Sn₂PbCdTe₄ (Cmmm) by PET-OMat-S (machine-learned potential) => incompressibility 42 GPa
CTe2 (Pbcn), -1.6% biaxial strain in the (001) plane by HSE06+D3 => d_max from C to its first coordination shell 1.896 Å, strain perpendicular to the (001) plane 0.961 %
ZnHgSSe (P3m1) by PET-OMat-S (machine-learned potential) => lowest Γ-point phonon frequency excluding acoustic modes (imaginary reported as negative) 36.97 cm^-1
Hf₂Co₂Ag (P4/mbm) by PET-OMat-S (machine-learned potential) (remark: without LO-TO splitting) => ω_max(Γ) 236 cm^-1
In2Al3BN6 (R3) by SCAN+rVV10 => conduction-band effective mass 0.29 m_0
La₂STeH₂ (P3̄m1), +1% uniaxial strain along [1-100] by DFT (r2SCAN) => mean atomic volume 20.6 A^3/atom
BrI (Cmcm), started as Cmc21 by RPA@r2SCAN (remark: doubtful: it includes the strain energy of another functional's geometry) => energy per atom referenced to the Cmcm structure 0.17 meV per atom
ZrTaGaC (P3m1) by MACE-MPA-0 (machine-learned potential) => enthalpy of formation -0.65 eV atom⁻¹
Mn3Ga2Si (Cmmm), on the lattice of Mn3Al2Si by DFT (LDA) => magnetization M 1.08 μB per atom
W3Mo3Ni2 (P4mm) by r2SCAN+rVV10 => enthalpy of formation 0.19 eV atom⁻¹
V₅Ru₃ (P4/mmm) by vdW-DF3-opt2 => density of states N(E) averaged over approximately E_F ± 0.2 eV 1.107 states/eV per atom
KAg₂AsCl₆ (R3), on the lattice of KAg2SbCl6 by DFT (PBEsol) => conduction-band effective mass 1.10 m_0